First-principles data

Within r2SCAN, monoclinic La2GeSiO7 (space group #8) is found to have a formation energy from the elements of -3.09 eV/atom.
A nanosheet of SbInSeTe2 was studied in HSE06 (remark: doubtful), where its EA equals 4.11 eV.
Within HSE06, orthorhombic InS (space group Pnnm) (started as P21/c) is found to have a calculated bandgap of 1.64 eV. When it is measured, the band gap is 1.9 eV (orthorhombic).
Within PBEsol, tetragonal CsRbSnI6 (space group #119) is found to have an average volume per atom of 42.3 Å³/atom.